Simulation summary

tetragonal palladium oxide by r2SCAN50 -> calculated band-gap energy 4.95 eV; vs experiment: band gap = 1.0 eV